Computed values

Task: estimate the r2SCAN+rVV10 result for a Cmcm NbB(010)/Cmcm NiB(010) stack.
Answer: work of separation 4.42 J/m², shortest distance across the interface 2.07 Å and V_CPD -1.24 eV

Q: What does r2SCAN+rVV10 give for a F-43m CdTe(100)/I-42d ZnGeP2(110) stack, lattice match 2?
A: The work of separation is 0.676 J/m², the shortest distance across the interface is 2.47 Å and the interfacial dipole is 0.213 eV.

Task: estimate the r2SCAN+rVV10 result for a Fm-3m ZrO2(111)/P-3m1 SnS2(0001) stack, lattice match 2.
Answer: work of separation 0.294 J/m², shortest distance across the interface 3.02 Å and interfacial dipole 0.0958 eV

Q: What does r2SCAN+rVV10 with HSE06 band edges give for the Fm-3m NaF(100)/Pnnm RuSb2(101) heterojunction?
A: The VBO (NaF − RuSb2) is -4.38 eV and the CBO (NaF − RuSb2) is 3.94 eV.

Task: estimate the DFT (r2SCAN) result for RuSc on amorphous Al2O3 (remark: a learned potential made the glass; this method failed a lab check: effective work function on HfO₂).
Answer: effective work function (EWF) 3.61 eV

Q: What does r2SCAN+rVV10 with HSE06 band edges give for the Cmc21 Bi2SiO5(100)/P63/mmc CuScO2(11-20) heterojunction?
A: The VBO (Bi2SiO5 − CuScO2) is -1.82 eV and the CBO (Bi2SiO5 − CuScO2) is -1.74 eV.

Q: What does dielectric-dependent PBE0 give for a-B2Si2O7 on top of 4H-SiC (remark: a learned potential made the glass)?
A: The theoretical insulator band gap is 10.4 eV.

Task: estimate the r2SCAN+rVV10 result for a R-3m RbNdSe2(10-14)/Pn-3m Cu2O(110) stack.
Answer: shortest distance across the interface 2.21 Å and interfacial dipole -0.516 eV

Q: What does r2SCAN+rVV10 with HSE06 band edges give for a Fm-3m Pt(111) contact to P-3m1 SrZn2P2(0001) (remark: this method failed a lab check: a barrier's change between two metals on one substrate)?
A: The electron Schottky barrier is 0.687 eV and the hole Schottky barrier is 0.758 eV.

Q: What does r2SCAN+rVV10 give for a Cmcm Zr3AlN(010)/Im-3m Li(110) stack?
A: The work of separation is 2.16 J/m², the shortest distance across the interface is 2.58 Å and the V_CPD is 0.886 eV.

Task: estimate the r2SCAN+rVV10 result for a Fd-3m Bi2Ru2O7(111)/Cmc21 K2Se3(110) stack (remark: this method failed a lab check: work of separation).
Answer: work of separation 0.660 J/m²

Q: What does r2SCAN+rVV10 with HSE06 band edges give for P6/mmm SrPd5(0001) on F-43m GaP(110) (remark: this method failed a lab check: a barrier's change between two metals on one substrate)?
A: The electron Schottky barrier is 1.37 eV and the hole Schottky barrier is 0.843 eV.

Task: estimate the r2SCAN+rVV10 with HSE06 band edges result for monolayer MoSe2 on TaSe2 (remark: this method failed a lab check: a barrier's change between two contacts, against spectra).
Answer: electron Schottky barrier 1.59 eV and hole Schottky barrier 0.219 eV

Q: What does DFT (r2SCAN) give for tantalum arsenide (I41md)?
A: The shear elastic modulus is 104 GPa and the modulus of elasticity is 264 GPa.

Q: What does r2SCAN+rVV10 give for a P63mc KSnAs(10-10)/F-43m InP(100) stack?
A: The shortest distance across the interface is 2.64 Å.

Task: estimate the r2SCAN+rVV10 with HSE06 band edges result for a Fm-3m Pt(111) contact to Pnma Ca2Sn(100) (remark: this method failed a lab check: a barrier's change between two metals on one substrate).
Answer: electron Schottky barrier 0.269 eV and hole Schottky barrier 0.111 eV

Task: estimate the r2SCAN+rVV10 result for P-3m1 MgI2(0001) on Pnma SrV2O6(100).
Answer: work of separation 0.103 J/m², shortest distance across the interface 3.11 Å and interfacial dipole -0.0708 eV

Task: estimate the r2SCAN with hybrid band edges result for a-Si0.7Er0.3O1.59N0.18 on top of GaN (remark: a learned potential made the glass; 4f levels left out).
Answer: hole injection barrier 1.17 eV

Q: What does r2SCAN+rVV10 give for a C2/c Ta2O5(111)/P63mc MgTe(10-10) stack?
A: The work of separation is 0.848 J/m², the shortest distance across the interface is 1.98 Å and the interfacial dipole is -0.758 eV.

Q: What does r2SCAN+rVV10 give for an I-42d CuAlS2(101)/Fm-3m KBr(110) stack, lattice match 2?
A: The work of separation is 0.538 J/m², the shortest distance across the interface is 2.42 Å and the interfacial dipole is 2.13 eV.

Task: estimate the r2SCAN+rVV10 with HSE06 band edges result for a Fm-3m Pt(111) contact to Fm-3m HfO2(111), lattice match 2 (remark: this method failed a lab check: a barrier's change between two metals on one substrate).
Answer: electron Schottky barrier 2.58 eV and hole Schottky barrier 2.85 eV
In the lab, Pt on HfO2 shows a Schottky barrier for electrons of 3.3 eV (film, from band gap minus valence band offset, XPS) and a Schottky barrier for holes of 2.8 eV (film, 298 K, insulator valence band top to Pt Fermi level, XPS valence band spectra).

Q: What does r2SCAN+rVV10 give for I41/amd MoB(001) on Pm-3m SrZrO3(100)?
A: The shortest distance across the interface is 2.14 Å and the interfacial dipole is 1.36 eV.

Q: What does r2SCAN+rVV10 with HSE06 band edges give for the C2/c MgGeO3(110)/R-3m TlSbTe2(0001) heterojunction?
A: The VBO (MgGeO3 − TlSbTe2) is -4.32 eV and the CBO (MgGeO3 − TlSbTe2) is 0.150 eV.

Task: estimate the DFT (r2SCAN) result for Pd/InAlAs2(001).
Answer: γ_int -1.34 J/m²